With HSE06 hybrid DFT, we obtain for a neutral Zn-on-Sn antisite in MgSnZn2O4 [Cm] (32-atom cell, from the pure elements) (remark: doubtful: it includes the strain energy of another functional's geometry) a formation energy of -1.75 eV.

Calculations on a V_O^{×} center (site 2 of 3) in Pb2HfNbO6 [I4mm] (30-atom cell, from the pure elements) with MACE-MPA-0 (machine-learned potential) yield a formation energy of 5.20 eV.

Calculations on a Se_i^{×} center in K2PbHfSe4 [P2/m] (32-atom cell, from the pure elements) with vdW-DF3-opt1 (remark: doubtful: it includes the strain energy of another functional's geometry) yield a formation energy of 0.55 eV.

With DFT (PBEsol), we obtain for a V_Y^{×} center (site 1 of 4) in ordered Y3Sc0.5Al0.5N4 [P2/m] (32-atom cell, from the pure elements) (remark: doubtful) a formation energy of 8.95 eV.

With DFT-LDA, we obtain for a V_Al^{×} center (site 2 of 3) in ordered In1.5Al1.5N2P [P1] (24-atom cell, from the pure elements) (remark: doubtful: it includes the strain energy of another functional's geometry) a formation energy of 3.44 eV.

Calculations on an O_i^{×} center in GaTaO4 [Pnc2] (24-atom cell, from the pure elements) with AM05 (remark: doubtful: it includes the strain energy of another functional's geometry) yield a formation energy of 1.71 eV.

With r2SCAN meta-GGA, we obtain for a neutral Cd vacancy (site 2 of 3) in Mg2Cd4S3Se3 [P2/m] (24-atom cell, from the pure elements) a formation energy of 3.10 eV.

With HSE06 hybrid DFT, we obtain for a V_Ge^{×} center (9-fold site) in Y2Ge3 [Immm] (25-atom cell, Y-rich) (remark: doubtful: it includes the strain energy of another functional's geometry) a formation energy of -0.20 eV.

Calculations on a H_i^{×} center in Rb2Na2ThO4 [C2/m] (27-atom cell, from the pure elements) with AM05 (remark: doubtful: it includes the strain energy of another functional's geometry) yield a formation energy of 0.78 eV.

With r2SCAN meta-GGA, we obtain for a V_Ru^{×} center (site 1 of 3) in Y4Ru3Rh [P4/mmm] (32-atom cell, from the pure elements) a formation energy of 0.81 eV.

Calculations on a Cu_Al^{×} center (site 3 of 3) in La2AgCu3Al4 [P-4m2] (30-atom cell, from the pure elements) with r2SCAN meta-GGA yield a formation energy of 0.99 eV.

Calculations on a Mg_Cu^{×} center in Mg7CuO8 [P4/mmm] (64-atom cell, from the pure elements) with r2SCAN meta-GGA yield a formation energy of -4.46 eV.

Calculations on a Ti_Cu^{×} center in Hf2TiCu4Si4 [C2/m] (33-atom cell, from the pure elements) with MACE-MPA-0 (machine-learned potential) yield a formation energy of 0.23 eV.

Calculations on a neutral I-on-Br antisite (site 1 of 2) in PtBr2I2 [P-1] (30-atom cell, from the pure elements) with rVV10 yield a formation energy of 0.11 eV.

Calculations on a Ti_Sc^{×} center (site 3 of 3) in Sc5Ti3N8 [R-3m] (32-atom cell, from the pure elements) with r2SCAN meta-GGA yield a formation energy of 0.74 eV.

Calculations on a Mg_Ir^{×} center in Mg3ZrIr4 [P4/mmm] (32-atom cell, from the pure elements) with DFT (PBEsol) yield a formation energy of 0.56 eV.

Calculations on a B_i^{×} center in Hf5Ta2C7 [P-1] (28-atom cell, from the pure elements) with HSE06 hybrid DFT (remark: doubtful: it includes the strain energy of another functional's geometry) yield a formation energy of 3.79 eV.

Calculations on a V_Sb^{×} center (site 2 of 2) in Ga7As5Sb2 [P1] (28-atom cell, from the pure elements) with HSE06 hybrid DFT (remark: doubtful: it includes the strain energy of another functional's geometry) yield a formation energy of 3.04 eV.

Calculations on a neutral In vacancy (site 2 of 2) in La12In3Al [P4/mmm] (32-atom cell, from the pure elements) with PET-OMat-S (machine-learned potential) yield a formation energy of 2.57 eV.

Calculations on a V_Zr^{×} center in ordered Zr0.5Ti0.5SiSe [P4mm] (48-atom cell, from the pure elements) with DFT (PBEsol) yield a formation energy of 4.61 eV.

Calculations on a V_Mn^{×} center in MnPd7 [Fm-3m] (32-atom cell, Pd-rich) with HSE06 hybrid DFT (remark: not the ground state; doubtful: it includes the strain energy of another functional's geometry) yield a formation energy of 0.26 eV.

With HSE06+D3(BJ), we obtain for a H_i^{×} center in AsOF [P21] (36-atom cell, from the pure elements) (remark: doubtful: it includes the strain energy of another functional's geometry) a formation energy of 1.04 eV.

Calculations on a V_Bi^{×} center in YGeBi [Cmcm] (30-atom cell, from the pure elements) with HSE06 hybrid DFT (remark: doubtful: it includes the strain energy of another functional's geometry) yield a formation energy of -0.50 eV.

With DFT (PBEsol), we obtain for a V_I^{×} center in ordered AgBr0.75I0.25 [I-42m] (32-atom cell, from the pure elements) (remark: doubtful: the cell, or its vacuum, may be too small for this result) a formation energy of 2.17 eV.

With HSE06 hybrid DFT, we obtain for a neutral Bi-on-Ni antisite in Ni3In2Bi [P-6m2] (36-atom cell, from the pure elements) (remark: doubtful: it includes the strain energy of another functional's geometry) a formation energy of 3.58 eV.

Calculations on a V_Cd^{×} center (site 4 of 4) in ordered Cd0.5Zn0.5S0.875Te0.125 [Pm] (32-atom cell, from the pure elements) with r²SCAN+D3(BJ) yield a formation energy of 3.66 eV.

With HSE06 hybrid DFT, we obtain for a V_O^{×} center in Ba4PtO6 [R-3c] (44-atom cell, from the pure elements) a formation energy of 2.65 eV.

With HSE06 hybrid DFT, we obtain for a neutral Pt vacancy (site 1 of 4) in Ca2Pt7ZnP3 [I-4m2] (26-atom cell, from the pure elements) (remark: doubtful: it includes the strain energy of another functional's geometry) a formation energy of 1.85 eV.

Calculations on a V_F^{×} center (site 1 of 4) in TlInTiF6 [Cm] (36-atom cell, from the pure elements) with r2SCAN meta-GGA yield a formation energy of 5.04 eV.

Calculations on a V_I^{×} center in GaSI [Pmn21] (36-atom cell, from the pure elements) with rVV10 yield a formation energy of 1.67 eV.

Calculations on a neutral Fe interstitial in Sr2Fe2OSe2F2 [I4/mmm] (36-atom cell, from the pure elements) with DFT (PBEsol) (remark: doubtful: the cell isn't fully relaxed) yield a formation energy of 2.17 eV.

With DFT (PBEsol), we obtain for a C_i^{×} center in Ba2LaTi2O7 [I4/mmm] (24-atom cell, from the pure elements) a formation energy of 3.61 eV.